r2SCAN with spin–orbit coupling gives CrMn₂Pd₉ intermetallic in #123 a chromium orbital moment m_orb for S ∥ c of 0.009 μ_B, a manganese orbital moment m_orb for S ∥ c of 0.016 μ_B, a Cr orbital moment for magnetization along the a axis of 0.014 μ_B and a Mn orbital moment for magnetization along the a axis of 0.016 μ_B.
r2SCAN with spin–orbit coupling gives Mg14MnZn in P-6m2 a manganese orbital moment m_orb for S ∥ c of 0.016 μ_B and a Mn orbital moment for magnetization along the a axis of 0.016 μ_B.
r2SCAN with spin–orbit coupling predicts that MnCuOSe in #129 has a m_orb(Mn) for M ∥ [110] of 0.014 μ_B, a m_orb(Cu) for M ∥ [1 1̄ 0] of 0.021 μ_B and a m_orb(Mn) for M ∥ [1 1̄ 0] of 0.012 μ_B.
r2SCAN with spin–orbit coupling predicts that MnNi3Ga2 in P4/mmm has a manganese orbital moment m_orb for S ∥ c of 0.016 μ_B and a Mn orbital moment for magnetization along the a axis of 0.013 μ_B.
r2SCAN with spin–orbit coupling predicts that Sc₂CoNi₂ intermetallic in #71 has a Sc orbital moment for magnetization along the a axis of -0.006 μ_B.
r2SCAN with spin–orbit coupling gives the lanthanum nickel rhodium silicide LaNiRhSi₂ in #119 a Rh orbital moment for magnetization along the a axis of 0.010 μ_B and a Si orbital moment for magnetization along the a axis of 0.002 μ_B.
r2SCAN with spin–orbit coupling predicts that CrNi2Ir in P4/mmm has an iridium orbital moment m_orb for S ∥ c of 0.121 μ_B, a Cr orbital moment for magnetization along the a axis of -0.004 μ_B, a Ni orbital moment for magnetization along the a axis of 0.018 μ_B and an Ir orbital moment for magnetization along the a axis of 0.124 μ_B.
r2SCAN with spin–orbit coupling gives CrCo₂Pd₉ intermetallic in #123 a chromium orbital moment m_orb for S ∥ c of 0.019 μ_B, a Cr orbital moment for magnetization along the a axis of 0.011 μ_B and a Co orbital moment for magnetization along the a axis of 0.086 μ_B.